Computed values

formula & symmetry & functional & remark & energy relative to the composition-weighted average of TiNb$_{5}$Ge$_{3}$ and TiTa$_{5}$Ge$_{3}$ in their R3 forms [meV per atom] \\
\hline
rhombohedral TiTa$_{4}$NbGe$_{3}$ & R3 & DFT-HSE06 & doubtful: the cell and its end members may not have kept one structure & 3.211 \\
TiTa3Nb2Ge3 & R3 & DFT-r2SCAN & doubtful: the cell and its end members may not have kept one structure & 5.531 \\